DFT results

Crystal	Symmetry	Theory	Surface energy [J/m2]
(110) cubic LiCdIn3Bi4 surface	P-43m	r²SCAN+rVV10	0.42
(11-20) trigonal BeScON surface	P3m1	r²SCAN	1.59